Simulation summary

Task: estimate the MACE-MPA-0 (machine-learned potential) result for Pb2RuSnO6 in P4/mmm, No. 123.
Answer: lowest optical phonon at the zone centre (negative if imaginary) -88.20 cm⁻¹

Task: estimate the GGA-PBE result for ZnBiF6 in R-3, No. 148 (+2.4% uniaxial strain along [0001]).
Answer: density of states within about 0.2 eV of the Fermi level 0.273 states/eV per atom, energy relative to the unstrained cell 1.073 meV/atom and uniaxial stress, positive in tension 0.805 GPa

Q: What does DFT-LDA give for lead zirconate in P4mm, No. 99 (remark: doubtful: it includes the strain energy of another functional's geometry)?
A: The formation energy is -2.8 eV/atom.

Q: What does GGA-PBE give for GaAlN2 in Pmn21 (+1.6% biaxial strain in the (001) plane, other dimensions held)?
A: The mean distance to the nearest neighbour is 1.937 Å, the shortest distance from Ga to its first shell of neighbours is 1.980 Å and the longest distance from Ga to its first shell of neighbours is 2.004 Å.

Task: estimate the GGA-PBEsol result for ordered CuGa0.5Al0.5O2 in P-3m1, No. 164 (remark: doubtful).
Answer: hole mass (harmonic mean over directions) 3.927 m_e

Q: What does GGA-PBEsol give for an atomically thin sheet of VSSe?
A: The work function is 5.7 eV.

Q: What does optB88-vdW give for RbPbI2Br in Pmmm, No. 47 (at 6 GPa)?
A: The hole mass (harmonic mean over directions) is 0.245 m_e.

Q: What does GGA-PBEsol give for calcium phosphide in P-3m1, No. 164?
A: The static dielectric constant is 17.

Task: estimate the PBE+D3 result for zincblende gallium antimonide (-1.6% uniaxial strain along [001]).
Answer: energy relative to the unstrained cell 1.177 meV/atom and uniaxial stress, positive in tension -0.821 GPa

Q: What does SevenNet-0 (machine-learned potential) give for VMn2Sn in Fm-3m, No. 225?
A: The longitudinal speed of sound in a polycrystal is 5.585 km/s, the transverse speed of sound in a polycrystal is 2.682 km/s and the elastic Debye temperature is 375.1 K.

Task: estimate the DFT-LDA result for Ge2Si3C3Sn2 in R3m.
Answer: volume 16 Å³/atom

Q: What does GGA-PBEsol give for clinoenstatite-type magnesium metagermanate (+3.6% uniaxial strain along [001], other dimensions held) (remark: doubtful)?
A: The shortest distance from Ge to its first shell of neighbours is 1.722 Å.